Ba2P7Br (P21/m), neutral P vacancy (site 5 of 5), 40-atom cell, from the pure elements
functional: HSE06
remark: doubtful: it includes the strain energy of another functional's geometry
ΔEf: 1.72 eV

N2OZr2 (I4/mmm), neutral V(N) defect, vs. pure elements, 25 atoms/cell
functional: r²SCAN
ΔEf: 4.13 eV

MnSb2Yb (P4/nmm), neutral V(Sb) defect (8-fold site), vs. pure elements, 32 atoms/cell
functional: r²SCAN
ΔEf: 1.13 eV

ordered Rb0.5Na0.5MgBi (P4mm), neutral V(Na) defect, vs. pure elements, 24 atoms/cell
functional: MACE-MPA-0 (machine-learned potential)
ΔEf: 0.88 eV

LaSiZn (P63/mmc), neutral C(i) defect, vs. pure elements, 36 atoms/cell
functional: PBEsol
ΔEf: 1.21 eV

Ga2InN6Sc3 (Amm2), neutral V(Sc) defect (site 1 of 3), vs. pure elements, 24 atoms/cell
functional: PBEsol
ΔEf: 9.09 eV

ordered Ga0.5Al0.5As0.125Sb0.875 (P1), neutral As(Ga) defect (site 1 of 4), vs. pure elements, 32 atoms/cell
functional: PET-OMat-S+D3(BJ) (machine-learned potential)
ΔEf: 1.35 eV

Ga7AlP8 (Cm), neutral P vacancy (site 4 of 8), 32-atom cell, from the pure elements
functional: PBEsol+D3(BJ)
remark: doubtful: it includes the strain energy of another functional's geometry
ΔEf: 2.48 eV

Ru5Ta4Zn (P4/mmm), neutral H(i) defect, vs. pure elements, 40 atoms/cell
functional: optB88-vdW
remark: doubtful: it includes the strain energy of another functional's geometry
ΔEf: 0.54 eV

ordered In0.125Al0.875As (Pmm2), neutral As(Al) defect (site 3 of 5), vs. pure elements, 32 atoms/cell
functional: PBEsol
ΔEf: 2.16 eV

AlAu3Pd4 (I4/mmm), neutral V(Au) defect (next to 4 Al and 8 Pd), vs. pure elements, 32 atoms/cell
functional: PBEsol
ΔEf: 1.25 eV

AgZn5 (P-62m), neutral Zn(Ag) defect, 36-atom cell, Zn-rich growth conditions
functional: PBEsol
ΔEf: 0.16 eV